{"formula": "Al(CH3)2Br on the (111) surface of molybdenum", "xc": "optB88-vdW//rev-vdW-DF2", "remark": "the same calculation in rev-vdW-DF2 missed its lab check on binding energies", "harmonic free energy of adsorption at 10 Pa (200 °C) [eV]": -1.80, "harmonic free energy of adsorption at 10 Pa (300 °C) [eV]": -1.50, "harmonic free energy of adsorption at 10 Pa (400 °C) [eV]": -1.21}